DD-r2SCAN run on rhombohedral LaAlO₃, Si_Al–Mg_Al pair, lowest-energy structure taken separately for each charge (remark: rough, as the host's stress is far from linear; not checked against measurements) finished: pressure derivative of the (+2/+1) level position above the valence-band maximum = -9 meV/GPa, ∂(E_CBM − ε(+2/+1))/∂P = 0 meV/GPa